First-principles data

r²SCAN predicts that the zinc interstitial in silver tantalate (space group R-3c) (remark: may include the filling of a band) has an interstitial zinc binding energy of -3.07 eV and a voltage for inserting one zinc atom of -1.54 V.
r2SCAN+U predicts that the zinc interstitial in Ca2Nd2FeNb3O14 (space group P2/c) (remark: 4f moments left out) has an interstitial zinc binding energy of -1.38 eV, a voltage for inserting one zinc atom of -0.69 V, an effective volume of one added zinc atom of 17.1 Å^3 and a change in total magnetic moment of the cell on adding one Zn atom of 0.00 Bohr magnetons.